Simulation summary

## gas-phase dissociative ionization e⁻ + InH(NMe3) → In(NMe3)⁺ + H + 2 e⁻
ωB97M-V//ωB97X-D3(BJ) results
remark: not checked against measurements
thermochemical threshold at 0 K: 7.39 eV

## ionizing electron–W(C6H6)2 collision in the gas phase that yields the W(C6H6) cation, a neutral C6H6 fragment and 2 free electrons
r2SCAN-D4//ωB97X-D3(BJ) results
remark: not checked against measurements
thermochemical threshold at 0 K: 10.08 eV

## gas-phase ion-pair formation e⁻ + SnH3(NMe2) → SnH2(NMe2)⁺ + H⁻ + e⁻
B2GP-PLYP-D3(BJ)//ωB97X-D3(BJ) results
remark: not checked against measurements
thermochemical threshold at 0 K: 8.94 eV

## gas-phase EI fragmentation BiOCl + e⁻ → [BiO]⁺ + Cl + 2e⁻
B2GP-PLYP-D3(BJ)//ωB97X-D3(BJ) results
remark: not checked against measurements
thermochemical threshold at 0 K: 10.86 eV

## the gas-phase dissociative ionization e⁻ + BEtCl2 → BCl2 + C2H5⁺ + 2 e⁻
ωB97M-V//ωB97X-D3(BJ) results
remark: not checked against measurements
thermochemical threshold at 0 K: 12.46 eV

## the gas-phase dissociative ionization e⁻ + BH2(SiMe3) → BH2⁺ + SiMe3 + 2 e⁻
CCSD(T)//ωB97X-D3(BJ) results
remark: not checked against measurements
thermochemical threshold at 0 K: 11.93 eV

## the gas-phase ion-pair formation e⁻ + W(NtBu)(NMe2) → W(NtBu)⁺ + NMe2⁻ + e⁻
PBE0-D3(BJ)//ωB97X-D3(BJ) results
remark: not checked against measurements; a ground state's spin is unsure
thermochemical threshold at 0 K: 9.52 eV

## gas-phase DEA reaction SiH2(PH3) + e⁻ → SiH(PH3)⁻ + H
B2GP-PLYP-D3(BJ)//ωB97X-D3(BJ) results
remark: not checked against measurements
thermochemical threshold at 0 K: 2.52 eV

## gas-phase EI fragmentation FeOF + e⁻ → [FeF]⁺ + O + 2e⁻
CCSD(T)//ωB97X-D3(BJ) results
remark: not checked against measurements; some of this molecule's thresholds have a large triples correction; a ground state's spin is unsure
thermochemical threshold at 0 K: 12.87 eV

## dissociative electron ionisation of an isolated SeOF2 molecule giving neutral SeOF, F⁺ and 2 outgoing electrons
ωB97M-V//ωB97X-D3(BJ) results
remark: not checked against measurements
thermochemical threshold at 0 K: 21.11 eV

## gas-phase dissociative electron attachment e⁻ + SnMe3(CF3) → SnMe3⁻ + CF3
B2GP-PLYP-D3(BJ)//ωB97X-D3(BJ) results
remark: not checked against measurements
thermochemical threshold at 0 K: 1.44 eV

## the gas-phase dissociative electron attachment e⁻ + As(vinyl)3 → As(vinyl)2⁻ + C2H3
r2SCAN-D4//ωB97X-D3(BJ) results
remark: not checked against measurements
thermochemical threshold at 0 K: 1.21 eV